crystal & symmetry & system & theory & remark & result \\
\hline
amorphous InGaZnO4 & - & Ga atom (bonded to 4 O; 3.57 Å from the defect) at an O vacancy holding two H (charge 0; as two H on metals; the missing O was bonded to 2 In, 1 Ga and 1 Zn; nearest metals Ga at 2.1 Å, In at 2.2 Å, Zn at 2.3 Å, In at 2.5 Å and Zn at 3.2 Å) & LAK on r2SCAN geometries & such values missed their lab check; a learned potential made the glass & ⁷¹Ga NMR quadrupolar coupling parameter C_Q -22.0 MHz \\
second transition state in the aqueous cleavage of the Si-N bond of Si(OH)3-N(SiH3)2 (a cluster model of silicon nitride) by acid hydrolysis with H3O⁺ & - & 3 further explicit waters, etchant at 1 mol/L, associative path; at this point: Si-N breaks and H transfer & B3LYP-D4/C-PCM & - & Si-N bond distance (bond to the leaving group) 2.406 Å; modulus of the imaginary frequency ωi 211 cm⁻¹ \\
diamond cubic Si & Fd-3m & As on Si's site next to interstitial C, net spin 1 μB at charge 0 and 0 μB at charge -1 & HSE06 & it has rearranged away from the named sites; such values missed their lab check & energy released on relaxing charge state 0 from the equilibrium geometry of charge state -1 to its own 0.10 eV; Huang–Rhys S of the final charge state 0 after a vertical transition at the geometry of charge state -1 3.0; effective vibrational quantum ħΩ at charge 0 along the generalized coordinate Q between charge states 0 and -1 31 meV; energy released on relaxing charge state -1 from the equilibrium geometry of charge state 0 to its own 0.10 eV; Huang–Rhys S of the final charge state -1 after a vertical transition at the geometry of charge state 0 2.9; effective vibrational quantum ħΩ at charge -1 along the generalized coordinate Q between charge states 0 and -1 33 meV \\
near-interface oxygen vacancy in a-Al2O3/a-In3GaZn2O8 & - & at a depth of 2.2 Å in amorphous Al2O3 from interface 1 & HISS & one site in one model; one charge is only metastable; a nearby site is lower; a lower state of another sort isn't counted; a lower structure may be missing; the same calculation in HSE06 missed its lab check & (+2/+1) charge transition level above the VBM of amorphous In3GaZn2O8 3.90 eV; (+2/0) charge transition level above the VBM of amorphous In3GaZn2O8 3.54 eV \\
polar orthorhombic (Pca21) ZrO2 with N on 3.12% of the anion sites and compensating vacancies on 1.56% of the O sites & - & (111) film at +2% biaxial strain, Zr32O61N2 cell, single domain, axis 1 the long one and 3 along the polarization as counted from fluorite & r2SCAN+rVV10 & not checked against measurements & piezoelectric stress coefficient e33 -1.19 C/m²; piezoelectric stress coefficient e31 -2.00 C/m²; piezoelectric stress coefficient e32 -1.79 C/m²; piezoelectric stress coefficient e15 -0.28 C/m²; piezoelectric stress coefficient e24 0.77 C/m² \\
isolated neutral Cr–Pt atom pair & - & lowest state identified, atoms colliding head-on, vs. initial relative kinetic energy & scalar-relativistic PBE0 & not checked against measurements; lacks spin-orbit coupling, which matters here & distance of closest approach at 1 eV 1.765 Å; distance of closest approach at 3 eV 1.679 Å; distance of closest approach at 10 eV 1.516 Å; distance of closest approach at 30 eV 1.314 Å; distance of closest approach at 100 eV 1.074 Å \\
amorphous LaAlO3 with one added Cu atom & - & net charge +2, Fermi energy at midgap, cell average over ground-state sites & r2SCAN+rVV10 on r2SCAN geometries & not checked against measurements; a learned potential made the glass & insertion energy relative to bulk Cu 1.55 eV; insertion energy relative to an isolated Cu atom -2.58 eV \\
wurtzite AlN with Cr on 33.3% of the cation sites & - & stress-free, one quasi-random Al32Cr16N48 cell & r2SCAN+rVV10 & - & cell volume per cation 21.34 Å^3; axial ratio 1.538; average internal structural parameter u 0.3930; total spin moment of the supercell, FM-initialized 48 μ_B \\
the reaction Al(CH3)2Br* → Al(CH3)2* + Br* on W(110) & - & - & RPBE//rev-vdW-DF2 & no saddle was found on the path; a reactant or product has no intact minimum & E_max of the proposed path vs. gas-phase reactant -1.27 eV \\
Si dangling bond back-bonded to three Si atoms near the interface of a Si(001)/SiO2/ZrO2 stack & - & 0.6 Å inside the Si from interface 1, where its top (001) surface meets SiO2 & HSE06 & one site in one model; this method failed its lab check & thermodynamic transition level ε(0/-1) relative to the Si valence band maximum 0.82 eV; trap depth below the Si conduction band, 0/-1 transition 0.31 eV; (0/-1) charge transition level above the VBM of amorphous SiO2 4.78 eV; CTL (0/-1) depth below the a-SiO2 CBM 2.69 eV; (0/-1) charge transition level above the VBM of amorphous ZrO2 3.91 eV; CTL (0/-1) depth below the a-ZrO2 CBM 1.15 eV \\
Al at the Σ5 (001) twist grain boundary in bcc Mo & - & substituting for Mo, 2.01 solute atoms per nm² & r2SCAN & - & min. Al-Mo interatomic distance, d_min 2.56 Å; solute-induced expansion normal to the boundary (relative to the clean boundary) -0.01 Å \\
surface-bound Al(CH3CH(CH2)CH3)Cl2 on RhAl (110), Al/Rh-terminated & - & - & RPBE//rev-vdW-DF2 & the same calculation in rev-vdW-DF2 missed its lab check & binding energy to the surface (negative if bound) -0.64 eV; E_form using solid Al and CH4, HCl and H2 gases as references 0.41 eV \\
amorphous ZrO2 layer between (001)-oriented TiN electrodes & - & model's 9 O atoms bonded to two Zr and one Ti in the amorphous ZrO2 in a stack & PBEsol on r2SCAN geometries & atoms' shifts narrowly missed their lab check; one small model of the interface; the stack has a lower, rebuilt form; the shift's zero is unsure by a few tenths of an eV & mean O 1s binding energy shift in the initial-state approximation, relative to the average binding energy in amorphous ZrO2 at 3–5.5 Å from the metal -0.11 eV; lowest O 1s binding energy shift in the initial-state approximation, relative to the average binding energy in amorphous ZrO2 at 3–5.5 Å from the metal -0.31 eV; maximum initial-state O 1s core-level shift relative to the mean line in amorphous ZrO2 3 to 5.5 Å from the metal 0.04 eV \\
RbTaO3 (4H) & - & zero-stress equilibrium geometry, C2221 symmetry & HSE06 on r2SCAN+rVV10 geometries & not checked against measurements; the 4H hexagonal cell's phonons weren't tested & calculated bandgap energy 4.07 eV \\
gas-phase reaction SiCl2(NH2)2 → SiCl(NH2)2 + Cl & - & - & a collision-limit estimate on r2SCAN-D4//PBE0-D3(BJ) & not checked against measurements & upper-limit estimate of log10(k∞ / s⁻¹) at T = 200 °C -34.2; upper-limit estimate of log10(k∞ / s⁻¹) at T = 300 °C -25.2; upper-limit estimate of log10(k∞ / s⁻¹) at T = 400 °C -18.9 \\
bare ruthenium(0001) & - & reaction HfI4 → HfI3* + I* at a full inhibitor layer of butylphosphonic acid (bound by BuPO3H2 → PC4H10O3* + ½ H2; 5.7 per nm²), less one molecule per cell,, simulation cell cross-section 1.57 nm² & optB88-vdW//r2SCAN+rVV10 & not checked against measurements; from a constrained structure, not a true saddle; includes a rearrangement of the surface; the inhibitors move aside, over an unknown barrier; the reference layer relaxed to a lower form; the top may be a constrained point on the way into the layer & apparent barrier (transition state vs. separated reactants) 1.70 eV; ETS(inhibited) − ETS(uninhibited), each at its best site 6.34 eV \\
LaRu4B4 & P4_2/n & DFT-r2SCAN optimised crystal structure & PBEsol & - & mean Fermi velocity vF 1.84 ×10⁵ m/s \\
dissociation of InH2Cl into InH2 and Cl in the gas phase & - & - & B2GP-PLYP-D3(BJ)//ωB97X-D3(BJ) & not checked against measurements & BDE(0 K) 4.17 eV \\
amorphous In-Ga-Zn oxide (In:Ga:Zn = 10:1:1) & - & O atom (bonded to 3 In at 2.08 to 2.17 Å) (the higher in coupling of 2 such), defect-free, quenched sample 4 & r2SCAN with semicore states & such values missed their lab check; a learned potential made the glass & ¹⁷O quadrupole coupling constant (C_Q) 5.21 MHz \\
(Ga2Al)≡N• dangling bond near the SiO2/polar Al0.25Ga0.75N interfaces & - & SiO2/N-polar Al0.25Ga0.75N(000-1) interface 2, 1.1 Å away on the Al0.25Ga0.75N side, EF = EV(Al0.25Ga0.75N), relative to H2 molecules & r2SCAN & one site in one model; not checked against measurements & formation energy of the charge state 0 defect from the hydrogen-passivated site 2.57 eV; formation energy of the charge state -1 defect from the hydrogen-passivated site 3.81 eV \\
O adatom on Cl-terminated Ge(100)-(2×1) (one Cl per dimer atom) & - & surface concentration 0.78E14 cm-2 & ωB97M-V//r2SCAN+rVV10 & not checked against measurements; a bond of the surface opens & ΔE_ads (negative means binding) -5.47 eV; adsorption energy per half O2 molecule consumed, free O2 as reference -2.80 eV \\
C & Fd-3m & shear plane (111), shear direction [11-2], constant isotropic confining pressure 4 GPa, all other stresses relaxed, stress and strain zeroed after pressurization & r2SCAN & - & τ_true(γ = 1.4%) 7.35 GPa; τ_true(γ = 3.5%) 18.0 GPa; τ_true(γ = 7%) 34.7 GPa; τ_true(γ = 10.5%) 49.9 GPa; τ_true(γ = 14%) 63.4 GPa; τ_true(γ = 17.5%) 75.1 GPa \\
slab model of the orthorhombic Pca21 Hf0.5Zr0.5O2 (001) surface (free-standing, 6 cation layers) & - & polar axis c, Hf and Zr in alternate planes, 1×2 cell, with 2 × (OH⁻ added on the positive face and H⁺ added on the negative face), doped with 2 La for Hf and 1 O vacancy per 53 Å² cell, dopants in the middle layers & LDA on r2SCAN+rVV10 geometries & not checked against measurements; the doped film is only metastable & energy to incorporate lanthanum from hexagonal La2O3 while expelling monoclinic HfO2 0.299 eV per La \\
ordered In0.75Al0.25As & P-43m & Si_i, atomically ordered alloy & r2SCAN+rVV10 with HSE06 band edges & a charge may not be stable; a lower state may be missing; the guest may have taken a host atom's site; spin-orbit coupling matters here, and is left out; an unsure finite-size correction & (+4/+2) defect level above the top of the valence band 0.18 eV; (+4/+2) defect level below the bottom of the conduction band 0.85 eV \\
(101) surface of α-cristobalite SiO2 with 4.9 Q³ silanols/nm² & - & band of the bend of OH bonded to Si (one mode per cell) at the reacting site after the step O-H* + InMe3 → O-InMe2* + CH4, supercell cross-section 1.6 nm² & PBEsol & not checked against measurements; the product may have lower forms & infrared intensity I⊥ (per cell, field perpendicular to the surface plane) 43 km/mol \\
an O vacancy with added H near the interface of amorphous SiO2 on amorphous InGaZnO4 (model 2) & - & 0.5 Å into the amorphous InGaZnO4 from interface 2 & r2SCAN & one site in one model; the defect moves or rebonds away from this site; a lower structure may be missing; not checked against measurements & binding energy of H relative to a free H atom (positive if bound), Fermi level at the CBM of amorphous InGaZnO4 2.32 eV \\
BN & F-43m & v_N, minimum-energy configuration at every charge state & DD-r2SCAN & not checked against measurements & acceptor ionization energy (0/-1) 5.19 eV; shift per unit pressure of the (0/-1) defect level measured from the valence band edge, ET − EV 2 meV/GPa; pressure derivative of the (0/-1) level depth below the conduction-band minimum 2 meV/GPa \\
the gas-phase reaction BiBr2 → BiBr + Br & - & - & a collision-limit estimate on r2SCAN-D4//PBE0-D3(BJ) & not checked against measurements; spin-orbit coupling is treated only roughly & upper-limit estimate of log10(k∞ / s⁻¹) at T = 200 °C -9.0; upper-limit estimate of log10(k∞ / s⁻¹) at T = 300 °C -4.8; upper-limit estimate of log10(k∞ / s⁻¹) at T = 400 °C -1.9 \\
AlAs & - & Cu_i, charge state +1, free-carrier scattering neglected, defect concentration 1 × 10²⁰ cm⁻³ & PBEsol (partly with r2SCAN force constants) + T-matrix and Boltzmann transport & the same calculation in r2SCAN missed its lab check on dopants that give free carriers; the defect's scattering is probably a little low & lattice thermal conductivity κL at 300 K with the defect modeled as a massless force-constant perturbation 45.9 W m-1 K-1 \\
NiSi & Pnma & Si substituting for Ni and paired with an Ni self-interstitial, minimum-energy arrangement from the configurations searched & RPBE + dilute-defect thermodynamics & not checked against measurements & apparent defect formation energy at 300 °C, stoichiometric composition 2.59 eV; effective formation energy at 300 °C with 0.2 at.% excess Ni 3.37 eV; effective formation energy at 300 °C with 0.2 at.% excess Si 1.49 eV \\
bare C54-TiSi2(001) vs. a-HfO2 (6.7 OH/nm²) & - & initial uptake of MoO2Cl2 after the inhibitor pyridine (100 Pa; a full layer wherever it stays), precursor partial pressure 10 Pa & transition-state theory on r2SCAN+rVV10 (no better than guessing on published processes) & this method missed its lab check on sticking probabilities; first steps on ideal surfaces, not a film's selectivity; one patch of a glass that a learned potential made; the limits are for a further step that takes 1 s or no time; the slab has a lower form; this approach missed its lab check on selectivity; uptake on TiSi2(001) is rough & lower limit of log10(uptake rate on TiSi2(001) / uptake rate on HfO2) at 400 °C -1.7; lower limit of log10(uptake rate on TiSi2(001) / uptake rate on HfO2) at 550 °C -4.7; upper bound of the log10 uptake-rate ratio of TiSi2(001) to HfO2 at 400 °C 0.0; upper bound of the log10 uptake-rate ratio of TiSi2(001) to HfO2 at 550 °C 0.0 \\
wurtzite GaN with 16.7% Gd on the cation sublattice & - & (0001) layer, +1% biaxial strain, one quasi-random Ga40Gd8N48 structure, lowest polarization-inversion path found with no constraint on the path, 48 formula units & PBEsol & not checked against measurements & polarization switching barrier 81.5 meV per formula unit \\